Calculated properties

beryllium monoxide (BeO) (P4_2/mnm), ε_biax = +1% in the (100) plane
functional: DFT (LDA)
hole mass (harmonic mean over directions): 1.216 m_e

Ge2H6KTl (Pm)
functional: vdW-DF3-opt2
remark: doubtful
hole mass (harmonic mean over directions): 0.760 m_e

stannous selenide (SnSe) (P2_1/m)
functional: DFT (LDA)
hole mass (harmonic mean over directions): 0.163 m_e
lab value: SnSe (orthorhombic, distorted NaCl, Pnma): hole mass 0.15 m_e

barium magnesium tetrafluoride (BaMgF4) (Cmcm), ε_[010] = +2%, uniaxial
functional: DFT-r2SCAN
remark: doubtful: two programs disagree under PBEsol
hole mass (harmonic mean over directions): 4.618 m_e

PbTi4O9 (lead titanium oxide) (C2)
functional: DFT-r2SCAN
hole mass (harmonic mean over directions): 2.857 m_e
shear modulus (Hill average): 25.59 GPa
Young's modulus (Hill average): 69.85 GPa
Poisson's ratio (Hill average): 0.365
longitudinal speed of sound in a polycrystal: 5.067 km/s

GeH2Cl2 (C2/m)
functional: rVV10
remark: doubtful
hole mass (harmonic mean over directions): 3.961 m_e

NaLi2Rh3S6 (sodium lithium rhodium sulfide) (R-3), ε_[0001] = +1.6%, uniaxial
functional: DFT-PBEsol
hole mass (harmonic mean over directions): 1.274 m_e
energy relative to the unstrained cell: 0.943 meV/atom
uniaxial stress, positive in tension: 1.160 GPa

Na3GaI4 (sodium gallium iodide) (I4/mmm)
functional: AM05
hole mass (harmonic mean over directions): 0.348 m_e

Y3Sc2AlN6 (Pmm2)
functional: MVS
hole mass (harmonic mean over directions): 0.388 m_e

β-cristobalite silicon(IV) oxide (Fd-3m)
functional: DFT-PBEsol
remark: doubtful
hole mass (harmonic mean over directions): 1.544 m_e

HfPtS4 (hafnium platinum sulfide) (P1), under 1.5 GPa
functional: rev-vdW-DF2
hole mass (harmonic mean over directions): 0.963 m_e

Ag2GeS3SeSr (P2)
functional: PBEsol+D3
hole mass (harmonic mean over directions): 0.447 m_e